## the reaction MoBr4* → MoBr3* + Br* on Si-terminated Mo3Si(110)
RPBE//rev-vdW-DF2 results
remark: this method puts whole depositions too far uphill
reaction energy E_rxn, non-interacting separate adsorbates: -0.50 eV

## Zr_Mo with an adjacent Se vacancy in freestanding single-layer 2H-MoSe2
DFT-HSE06 results
remark: such sites, shapes and spins missed their lab check
Zr–Se bond length to the nearest neighbor (q = +1): 2.59 Å
net Bader charge of Zr in the +1 charge state: 1.77 e
Zr–Se bond length to the nearest neighbor (q = 0): 2.59 Å
net Bader charge of Zr in the 0 charge state: 1.74 e
net spin polarization N_↑ − N_↓ in the -1 charge state: 1 μB
Zr–Se bond length to the nearest neighbor (q = -1): 2.61 Å

## the gas-phase protolysis CuI + N2H4 → Cu(NH2NH) + HI
collision-limit rate theory on r2SCAN-D4//ωB97X-D3(BJ) results
remark: the same calculation in ωB97M-V missed its lab check on rates; no saddle was found, and the real rate may be far lower; the pair may be trapped as a complex
upper bound on log10 k_HPL at 100 °C (k in cm³/molecule/s): -31.3
upper bound on log10 k_HPL at 200 °C (k in cm³/molecule/s): -26.6
upper bound on log10 k_HPL at 300 °C (k in cm³/molecule/s): -23.4
upper bound on log10 k_HPL at 400 °C (k in cm³/molecule/s): -21.2

## Ga-doped wurtzite Al0.75Sc0.25N with Ga on 16.7% of cation sites, (0001) film at +1% biaxial strain, one quasi-random Al28Sc12Ga8N48 cell, uniform polarization reversal through the layered hexagonal structure
r2SCAN+rVV10 results
remark: not checked against measurements
switching barrier E_b: 265.8 meV per formula unit
energy difference between the reversed and initial states at fixed dopant positions: 4.7 meV per formula unit

## amorphous HfO2 with 6.7 OH/nm², reaction O-H* + Hf(MeCp)2Me(OMe) → O-Hf(MeCp)2Me* + MeOH (Hf(MeCp)2Me(OMe) = methoxo(methyl)bis(methylcyclopentadienyl)hafnium), 1.19 nm² cell
r2SCAN+rVV10 results
remark: not checked against measurements; one patch of a glass that a learned potential made
reaction energy with the products still adsorbed, referenced to the separated reactants: -0.79 eV
energy of the separated products relative to the separated reactants: -0.11 eV
overall reaction energy, separated reactants to separated products (annealed surface): -0.74 eV
desorption energy of the gaseous by-product: 0.68 eV

## short-circuited WN(0001)/Al0.67Sc0.33N(0001)/WN(0001) capacitor with a wurtzite film and N-terminated electrodes, 8 cation planes thick, ordered alloy with zigzag chains of the rarer cation, NiAs-type WN strained to fit the film, abrupt single-domain model
r2SCAN+rVV10 results
remark: not checked against measurements; an electrode reconstructed
through-thickness strain in the middle of the film relative to bulk strained to the same in-plane lattice: 0.3 %

## gaseous HfF3(NH2), name: amidotrifluorohafnium
PBE0-D3(BJ)//ωB97X-D3(BJ) results
remark: not checked against measurements
first vertical ionization energy: 10.49 eV
adiabatic IP: 9.87 eV
adiabatic electron affinity E_ea: 0.06 eV
VDE of the anion: 1.71 eV

## gaseous Mo(MeCp)⁺, triplet, cation of: (methylcyclopentadienyl)molybdenum
ωB97X-D3(BJ) results
min. Mo-C distance (centre to ligand): 2.138 Å
largest Mo–C separation between centre and ligand: 2.276 Å